Simulation summary

rev-vdW-DF2 run on clean α-Al₂O₃(0001) surface, ordered monolayer of the phosphonic acid C8H19O3P (R-PO(OH)2 → RPO3H* + H*, R = octyl, H* on a surface anion) (remark: this kind of calculation missed its lab check; at one density or more, protons moved, so the layer isn't quite the equation's product; at one density or more, includes a rearrangement of the surface) finished: packing density with the lowest energy per molecule (out of 2.56, 3.41 and 5.11) = 2.56 molecules/nm²
BEEF-vdW on rev-vdW-DF2 geometries run on clean Ru(0001), ordered monolayer of the carboxylic acid C13H23F3O2 (R-COOH → RCOO* + ½ H2, R = 12,12,12-trifluorododecyl) (remark: this kind of calculation missed its lab check) finished: packing density with the lowest energy per molecule (out of 3.17, 3.97 and 4.54) = 3.97 molecules/nm²